Within HSE06-D3(BJ)//r2SCAN+rVV10, the reaction Al(THF)2* + 3 F* → Al vacancy + AlF3(THF)2(g) at a top Al atom (originally bonded to 6 F) on sixfold-coordinated site on the α-AlF3 (01-12) surface (1.92 nm^2 surface supercell) (remark: not checked against measurements; a state may be metastable) is found to have a ΔE_des of the etch product of 4.74 eV. Within rev-vdW-DF2//r2SCAN+rVV10, the reaction Zr(NMe2)2* + 2 F* → Zr vacancy + ZrF2(NMe2)2(g) at a top Zr atom (originally bonded to 6 F; already out on the surface, 6.4 Å from its lattice site) on ZrO2(-111) (monoclinic, fluorinated surface, 18.0 F/nm²) (rebuilt surface geometry, in-plane cell area 1.33 nm²) (remark: not checked against measurements; includes a rearrangement of the surface; the surface has many rebuilt forms, and lower ones may exist; the surface is metastable, as it has a lower form) is found to have a ΔE_des of the etch product of 2.49 eV.